Simulation summary

Ru2WZr3Si3 in Amm2, +1% biaxial strain in the (100) plane | MACE-MPA-0 (machine-learned potential) | V/N 16.4 Å³ per atom
LiI in I4/mmm | rev-vdW-DF2 | softest optical mode frequency at q = 0 (negative if unstable) 44.17 cm-1
NiCoRuGe6 in Imm2 | PET-OMat-S (machine-learned potential) | formation energy -0.13 eV/atom
CdSe in F-43m, on the lattice of CdS | DFT (PBEsol) | Poisson's ratio (Voigt–Reuss–Hill average) 0.457; vs experiment: unstrained CdSe (P63mc): Poisson's ratio = 0.37
Li2FeO3 in C2/m, +1% biaxial strain in the (001) plane | PET-OMat-S (machine-learned potential) | V/N 9.0 Å³ per atom
K2PbGeO4 in C2 | DFT-LDA (remark: doubtful: it includes the strain energy of another functional's geometry) | formation energy -1.87 eV/atom
rhombohedral Sb in R-3m, -0.75% uniaxial strain along [0001] | PBE+SOC (remark: doubtful: the k-mesh, or the interpolation on it, may be too coarse) | density of states within about 0.2 eV of the Fermi energy 0.061 states/eV per atom
lautite (CuAsS) in Pnma, +1% biaxial strain in the (010) plane, other dimensions held | r2SCAN meta-GGA | E(ε) − E(0) 1.917 meV/atom | average in-plane stress (σxx + σyy)/2 (tensile > 0) 1.760 GPa
4H-SiC, at 3 GPa | GW (G0W0@PBE) | computed minimum direct energy gap 4.304 eV; vs experiment: SiC (3C, F-43m) at ambient pressure: smallest direct gap = 6.0 eV (298 K)
Y2Hf2O7 in C2/m | DFT (PBE) | computed electronic band gap 4.50 eV
Pd8SiGe3 in P-6m2 | DFT (PBE) | V/N 15.2 Å³ per atom
Nb3Mo3PtAl in Pmm2, -2% uniaxial strain along [100] | PW91 | density of states within about 0.2 eV of the Fermi energy 1.121 states/eV per atom
SiPb in Fm-3m | CHGNet 0.3.0 (machine-learned potential) | V/N 26.6 Å³ per atom
TiSc3O6 in P-62m | DFT (PBEsol) | net spin moment 0.06 Bohr magnetons per atom
fluorite HfO2 | DFT (PBE) | static k value 38.7; vs experiment: static permittivity = 22 (single crystal, 298 K, stabilized with 15% yttria)
Sn8AuPd in C222, at 2 GPa | DFT (PBEsol) (remark: doubtful) | density of states at the Fermi energy 0.454 states/eV per atom
RuAlLa2O6 in R-3 | DFT (PBEsol) | DOS spin polarization near EF -81.56 % | largest atomic spin magnetic moment 0.626 μB
HfSe3, atomically thin sheet | DFT (PBEsol) | softest optical mode frequency at q = 0 (negative if unstable) 38.34 cm-1
Al2GaSb3 in P3m1, +0.8% biaxial strain in the (10-10) plane | PET-OMAD-S+D3(BJ) (machine-learned potential) | V/N 28.3 Å³ per atom
TiSiC2 in P3m1 | DFT (PBEsol) | unit cell dimension a 3.183 angstrom | cell length c 15.85 angstrom | mass per unit volume 3.582 g/cc | nearest-neighbor distance averaged over all atoms 1.934 angstrom | shortest C nearest-neighbour distance 1.859 angstrom | longest C bond length in the first coordination shell 2.072 angstrom
Cs2ClBr in P4/mmm, +3% biaxial strain in the (001) plane | r2SCAN meta-GGA | electron effective mass 0.35 m0
MoW3O12 in Cm | PET-OMat-S (machine-learned potential) | V/N 14.4 Å³ per atom
cubic perovskite RbZnF3 in Pm-3m, +2.25% shear strain between [110] and [001] | BLYP | E(ε) − E(0) 0.873 meV/atom | tangential stress 0.828 GPa
W4Ag3 in Fmm2 | DFT (PBE) | V/N 16.7 Å³ per atom